First-principles data

We ran LAK on CdBeSe2 (space group P-4m2) (remark: doubtful: the cell and its end members may not have kept one structure) and found that its E_mix (ref. BeSe and CdSe, both F-43m) is 97.42 meV/atom.

When CdBe3Se4 (space group P-43m) is calculated with PET-OMat-S+D3(BJ) (machine-learned potential), the E_mix (ref. BeSe and CdSe, both F-43m) is 92.13 meV/atom.